Computed values

We ran ωB97M-V//ωB97X-D3(BJ) on removal of one neutral iodine atom from gaseous BaI<sub>2</sub>⁻ to leave BaI⁻ (remark: not checked against measurements) and found that its ΔE<sub>diss</sub>(0 K) is 3.78 eV.
We ran ωB97M-V//ωB97X-D3(BJ) on the gas-phase dissociation EtSH⁺ → CH2SH⁺ + CH3 (parent molecule: ethanethiol) (remark: not checked against measurements) and found that its ΔE<sub>diss</sub>(0 K) is 1.88 eV.
We ran ωB97M-V//ωB97X-D3(BJ) on the reaction SeBr⁺(g) → Se(g) + Br⁺(g) (remark: not checked against measurements) and found that its ΔE<sub>diss</sub>(0 K) is 4.81 eV.
When the gas-phase dissociation SiMe3(OtBu)⁺ → SiMe2(OtBu) + CH3⁺ is calculated with ωB97M-V//ωB97X-D3(BJ) (remark: not checked against measurements), the ΔE<sub>diss</sub>(0 K) is 4.78 eV.
We ran ωB97M-V//ωB97X-D3(BJ) on the gas-phase dissociation AlMe2(NHMe)⁻ → AlMe(NHMe) + CH3⁻ (remark: not checked against measurements; the ion is at best metastable) and found that its ΔE<sub>diss</sub>(0 K) is 3.23 eV.
We ran ωB97M-V//ωB97X-D3(BJ) on the gas-phase dissociation SiMe(NC4H8)⁻ → Si(NC4H8) + CH3⁻ (ligand: pyrrolidino) (remark: not checked against measurements; more diffuse functions might bind the anion more; the ion is at best metastable) and found that its ΔE<sub>diss</sub>(0 K) is 2.90 eV.
When the gas-phase dissociation MoCp(CO)⁻ → Mo(CO) + Cp⁻ is calculated with ωB97M-V//ωB97X-D3(BJ) (remark: not checked against measurements; a ground state's spin is unsure), the ΔE<sub>diss</sub>(0 K) is 3.12 eV.
When the gas-phase dissociation ZnEt2(NHMe2)⁺ → ZnEt2⁺ + HNMe2 is calculated with ωB97M-V//ωB97X-D3(BJ) (remark: not checked against measurements), the ΔE<sub>diss</sub>(0 K) is 1.58 eV.
We ran ωB97M-V//ωB97X-D3(BJ) on removal of one neutral chlorine atom from gaseous WSCl<sub>2</sub>⁻ to leave WSCl⁻ (remark: not checked against measurements; a ground state's spin is unsure) and found that its ΔE<sub>diss</sub>(0 K) is 4.41 eV.
When the gas-phase dissociation SnCl2(NCMe)⁺ → SnCl(NCMe) + Cl⁺ (NCMe: acetonitrile) is calculated with ωB97M-V//ωB97X-D3(BJ) (remark: not checked against measurements), the ΔE<sub>diss</sub>(0 K) is 8.57 eV.
When the gas-phase dissociation YMe2(OH)⁻ → YMe(OH) + CH3⁻ is calculated with ωB97M-V//ωB97X-D3(BJ) (remark: not checked against measurements), the ΔE<sub>diss</sub>(0 K) is 3.32 eV.
We ran ωB97M-V//ωB97X-D3(BJ) on the NiF + H⁺ dissociation channel of the isolated, rearranged NiHF⁺ ion (remark: not checked against measurements) and found that its ΔE<sub>diss</sub>(0 K) is 8.28 eV.
We ran ωB97M-V//ωB97X-D3(BJ) on AlCl⁺ formation via neutral loss of SiH<sub>3</sub> from Al(SiH<sub>3</sub>)Cl⁺ in the gas phase (remark: not checked against measurements) and found that its ΔE<sub>diss</sub>(0 K) is 3.48 eV.
When the gas-phase dissociation Si(O)MeCl⁺ → SiMeCl + O⁺ is calculated with ωB97M-V//ωB97X-D3(BJ) (remark: not checked against measurements), the ΔE<sub>diss</sub>(0 K) is 9.79 eV.
We ran ωB97M-V//ωB97X-D3(BJ) on the gas-phase dissociation GeMe2(vinyl)⁺ → GeMe2⁺ + C2H3 (remark: not checked against measurements) and found that its ΔE<sub>diss</sub>(0 K) is 4.06 eV.
When removal of one neutral hydrogen atom from gaseous GaH<sub>3</sub>(CO)⁻ to leave GaH<sub>2</sub>(CO)⁻ is calculated with ωB97M-V//ωB97X-D3(BJ) (remark: not checked against measurements), the ΔE<sub>diss</sub>(0 K) is 2.64 eV.
We ran ωB97M-V//ωB97X-D3(BJ) on the gas-phase unimolecular decomposition of the LuOCl cation to LuCl + O⁺ (remark: not checked against measurements) and found that its ΔE<sub>diss</sub>(0 K) is 10.54 eV.
When the gas-phase dissociation InH2(NEtMe)⁺ → InH2⁺ + NEtMe is calculated with ωB97M-V//ωB97X-D3(BJ) (remark: not checked against measurements), the ΔE<sub>diss</sub>(0 K) is 2.04 eV.
We ran ωB97M-V//ωB97X-D3(BJ) on SiHBrI⁺ formation from gaseous SiHClBrI⁺ by neutral loss of Cl (remark: not checked against measurements) and found that its ΔE<sub>diss</sub>(0 K) is 2.32 eV.
When the dissociation of TiHF⁻ into TiF and H⁻ in the gas phase is calculated with ωB97M-V//ωB97X-D3(BJ) (remark: not checked against measurements; a ground state's spin is unsure; spin-contaminated), the ΔE<sub>diss</sub>(0 K) is 2.76 eV.
When the gas-phase dissociation InMe2⁺ → InMe + CH3⁺ is calculated with ωB97M-V//ωB97X-D3(BJ) (remark: not checked against measurements), the ΔE<sub>diss</sub>(0 K) is 5.04 eV.
When the gas-phase dissociation NMe2⁻ → NMe + CH3⁻ (parent molecule: dimethylaminyl radical) is calculated with ωB97M-V//ωB97X-D3(BJ) (remark: not checked against measurements), the ΔE<sub>diss</sub>(0 K) is 3.50 eV.
When GaCl<sub>2</sub>⁺ formation from gaseous GaCl<sub>2</sub>Br⁺ by neutral loss of Br is calculated with ωB97M-V//ωB97X-D3(BJ) (remark: not checked against measurements), the ΔE<sub>diss</sub>(0 K) is 0.78 eV.
When TiClBr<sub>2</sub>⁺ formation from gaseous TiCl<sub>2</sub>Br<sub>2</sub>⁺ by neutral loss of Cl is calculated with ωB97M-V//ωB97X-D3(BJ) (remark: not checked against measurements), the ΔE<sub>diss</sub>(0 K) is 2.18 eV.
When the MoI<sub>4</sub> + I⁺ dissociation channel of the isolated, rearranged MoI<sub>5</sub>⁺ ion is calculated with ωB97M-V//ωB97X-D3(BJ) (remark: not checked against measurements; includes a large, rough spin-orbit shift; a ground state's spin is unsure), the ΔE<sub>diss</sub>(0 K) is 2.54 eV.
When the gas-phase dissociation CoCp(CO)⁺ → CoCp + CO⁺ is calculated with ωB97M-V//ωB97X-D3(BJ) (remark: not checked against measurements; a ground state's spin is unsure), the ΔE<sub>diss</sub>(0 K) is 8.76 eV.
We ran ωB97M-V//ωB97X-D3(BJ) on the OAc⁻ + ZnCl fragmentation channel of gas-phase ZnCl(OAc)⁻ (remark: not checked against measurements) and found that its ΔE<sub>diss</sub>(0 K) is 2.01 eV.